Simulation summary

SnZrSe$_2$S$_2$ (Pm), 3 + 3 superlattice / PBE+D3(BJ) / mean distance from S to its 3 nearest neighbours: 2.592 Å / mean distance from Se to its 3 nearest neighbours: 2.710 Å